Computed values

With r2SCAN on PBEsol geometries, we obtain for oxygen atoms randomly occupying nitrogen lattice sites in tantalum nitride (Ta2N) in P-3m1 (12.1 defects per 100 lattice sites, i.e. 36% of the N sublattice) (remark: a cell changed shape, which a film might not allow) an approx. Ta share of PDOS(E_F) of 94 %, an approx. N share of PDOS(E_F) of 5 % and an approx. O share of PDOS(E_F) of 2 %.
With r2SCAN on PBEsol geometries, we obtain for a random distribution of interstitial carbon in intermetallic Al3Sc in Pm-3m (concentration of 12.0 per 100 host sites) an approx. Sc share of PDOS(E_F) of 57 %, an approx. Al share of PDOS(E_F) of 34 % and an approx. C share of PDOS(E_F) of 9 %.
Calculations on a random distribution of interstitial nitrogen in Cu in Fm-3m (concentration of 2.9 per 100 host sites) with r2SCAN on PBEsol geometries yield an approx. Cu share of PDOS(E_F) of 97 % and an approx. N share of PDOS(E_F) of 3 %.
Calculations on randomly placed Al vacancies in Mo3Al in Pm-3n (12.0 per 100 lattice sites, or 48% of the Al sites) with r2SCAN on PBEsol geometries yield an approx. Al share of PDOS(E_F) of 0.0 % and an approx. Mo share of PDOS(E_F) of 100 %.
Calculations on randomly placed interstitial O atoms in NiSi2 in Fm-3m (5.8 per 100 lattice sites) with r2SCAN on PBEsol geometries (remark: not fully relaxed) yield an approx. Ni share of PDOS(E_F) of 66 %, an approx. Si share of PDOS(E_F) of 32 % and an approx. O share of PDOS(E_F) of 2 %.
With r2SCAN on PBEsol geometries, we obtain for structurally amorphous Mo72N18O10 (generated by melt quenching) (remark: a learned potential made the glass) an estimated proportion of the projected density of states (PDOS) at E_F due to Mo of 96 %, an estimated proportion of the projected density of states (PDOS) at E_F due to N of 2 % and an estimated proportion of the projected density of states (PDOS) at E_F due to O of 2 %.
Calculations on a random distribution of interstitial hydrogen in molybdenum silicide (MoSi2) in I4/mmm (concentration of 5.8 per 100 host sites) with r2SCAN on PBEsol geometries yield an approx. Mo share of PDOS(E_F) of 72 %, an approx. Si share of PDOS(E_F) of 28 % and an approx. H share of PDOS(E_F) of 0.0 %.
Calculations on randomly placed Mo atoms on Al sites in Al8Mo3 in C2/m (6.1 per 100 lattice sites, or 8% of the Al sites) with r2SCAN on PBEsol geometries yield an approx. Al share of PDOS(E_F) of 7 % and an approx. Mo share of PDOS(E_F) of 93 %.
Calculations on phosphorus atoms randomly occupying tungsten lattice sites in W in Im-3m (concentration of 12.0 per 100 host sites) with r2SCAN on PBEsol geometries yield an approx. W share of PDOS(E_F) of 97 % and an approx. P share of PDOS(E_F) of 3 %.
Calculations on randomly placed Cl atoms on N sites in HfN in Fm-3m (2.9 per 100 lattice sites, or 6% of the N sites) with r2SCAN on PBEsol geometries yield an approx. Hf share of PDOS(E_F) of 83 %, an approx. N share of PDOS(E_F) of 16 % and an approx. Cl share of PDOS(E_F) of 1 %.
With r2SCAN on PBEsol geometries, we obtain for randomly placed Pt vacancies in Pt2Al3 in P-3m1 (6.0 per 100 lattice sites, or 15% of the Pt sites) an approx. Al share of PDOS(E_F) of 25 % and an approx. Pt share of PDOS(E_F) of 75 %.
Calculations on randomly placed Nb vacancies in NbSi2 in P6222 (3.2 per 100 lattice sites, or 10% of the Nb sites) with r2SCAN on PBEsol geometries yield an approx. Nb share of PDOS(E_F) of 80 % and an approx. Si share of PDOS(E_F) of 20 %.
Calculations on a random distribution of interstitial nitrogen in Ti in P6_3/mmc (concentration of 3.1 per 100 host sites) with r2SCAN on PBEsol geometries yield an approx. Ti share of PDOS(E_F) of 100 % and an approx. N share of PDOS(E_F) of 0.0 %.
With r2SCAN on PBEsol geometries, we obtain for N lattice sites left vacant at random in zirconium nitride (ZrN) in Fm-3m (12.0 defects per 100 lattice sites, i.e. 24% of the N sublattice) an approx. Zr share of PDOS(E_F) of 88 % and an approx. N share of PDOS(E_F) of 12 %.
With r2SCAN on PBEsol geometries, we obtain for randomly placed Si atoms on Ni sites in NiSi in Pnma (3.1 per 100 lattice sites, or 6% of the Ni sites) (remark: a cell changed shape, which a film might not allow) an approx. Ni share of PDOS(E_F) of 78 % and an approx. Si share of PDOS(E_F) of 22 %.
With r2SCAN on PBEsol geometries, we obtain for Si lattice sites left vacant at random in cobalt silicide (CoSi2) in Fm-3m (5.8 defects per 100 lattice sites, i.e. 9% of the Si sublattice) an approx. Co share of PDOS(E_F) of 81 % and an approx. Si share of PDOS(E_F) of 19 %.